Calculated properties

With HSE06, we obtain for Hf2TiSiO8 (I-4m2) (remark: doubtful: it includes the strain energy of another functional's geometry) an energy of mixing from HfSiO4 and HfTiO4 in the I41/amd structure of 9.964 meV/atom.